formula & symmetry & functional & remark & largest atomic magnetic moment [μ_B] & μ_0M_s [T] & magnitude of the spin polarisation of the Fermi-level density of states [%] & energy of the lowest non-ferromagnetic order relative to the ferromagnetic state [meV per magnetic atom] \\
\hline
CuNiS6 & P2/m & r²SCAN+rVV10 & the magnetic order is undecided & 0.98 & 0.00 & 0.0 & -1.6 \\
Mn4Ni2RhPd & I4/mmm & r2SCAN & - & 3.83 & 0.00 & 0.0 & -29 \\